monoclinic InGaBAlP₄ (space group No. 6) was studied in hybrid DFT (HSE06), where its energy of mixing from InGa2AlP4 and InB2AlP4 in the Pm structure equals 20.09 meV/atom.